Calculated properties

CsK2Sn2Cl7 (space group Imm2) by r2SCAN+SOC → r2SCAN+SOC band gap 2.33 eV
NaLa2PaO6 (space group R3) by r2SCAN → calculated VBM–CBM gap 3.9 eV
tetragonal Ti<sub>2</sub>FeNi<sub>9</sub> (space group P4/mmm) by r2SCAN → saturation magnetisation μ_0M_s 0.47 T, P(E<sub>F</sub>) -67 %
tetragonal Mg<sub>5</sub>PdZn<sub>2</sub> (space group I4/mcm) by r2SCAN → interband contribution to ε<sub>2</sub> at 0.5 eV 155, interband contribution to ε<sub>2</sub> at 0.75 eV 87, interband contribution to ε<sub>2</sub> at 1 eV 59, interband contribution to ε<sub>2</sub> at 1.25 eV 60, interband contribution to ε<sub>2</sub> at 1.5 eV 31, interband contribution to ε<sub>2</sub> at 2 eV 12